Calculated properties

crystal & space group & method & formation energy per atom [eV/atom] \\
\hline
In$_7$AsP$_6$ & R3 & r2SCAN+rVV10 & -0.35 \\
La2MgSi2 & Immm & DFT (r2SCAN) & -0.64 \\